Computed values

With r2SCAN meta-GGA, we obtain for interstitial C near the nitrided SiO₂/4H-SiC(11-20) interface (2.3 Å into the 4H-SiC from interface 2, bonded to 1 C + 1 N + 1 Si at charge +2, bonded to 4 Si at charge -1) (remark: one site in one model; the defect moves or rebonds away from this site; its depth differs with its charge; the same calculation in HSE06 missed its lab check) a (0/-1) charge transition level above the VBM of 4H-SiC of 2.53 eV.